{"formula": "Ga solute atom at the [1-10]-axis Σ3 symmetric tilt CSL boundary on the (112) plane of bcc Mo", "case": "solute coverage of one atom per 0.73 nm²", "xc": "GGA-PBEsol", "remark": "the same calculation in r2SCAN missed its lab check", "segregation energy at the most stable site, relative to a substitutional site in bulk Mo (negative = favorable segregation) [eV]": -0.14}
{"formula": "Y segregated to the coincidence interface between Mo(001) and TiN(001)", "case": "substituting at the Mo site of greatest compression, areal density one solute per 0.79 nm², 8:9 cell matching, rotation angle 45°, TiN in-plane strains of -0.7% and -0.7%", "xc": "r²SCAN", "remark": "not checked against measurements; an idealized interface, with no sites tried inside the TiN", "E_seg relative to a substitutional site in bulk Mo (negative if bound) [eV]": -0.44}
{"formula": "Ru at the Mo/TaN coincidence phase boundary, (110) plane of Mo against the Ta-terminated (0001) plane of WC-type TaN", "case": "substituting on the most open Mo site, one solute atom per 1.05 nm², matched at 15:14 surface cells, rotated by 0.4°, TaN strained by 1.4% and -0.7%", "xc": "r²SCAN", "remark": "not checked against measurements; an idealized interface, with no sites tried inside the TaN", "E_seg relative to a substitutional site in bulk Mo (negative if bound) [eV]": -0.48}
{"formula": "Mo(110)/bcc-Ta(110) (coincidence interface, interfacial solute: Pd)", "case": "A = 0.63 nm² per solute, coincidence lattice of 9:8 surface meshes, azimuthal rotation 19.5°, Ta strained by 1.1% and 1.1%", "xc": "GGA-PBEsol", "remark": "not checked against measurements; an idealized interface, with no sites tried inside the Ta; an atom of the conductor has entered the other material", "segregation energy at the most stable site, relative to a substitutional site in bulk Mo (negative = favorable segregation) [eV]": -1.06}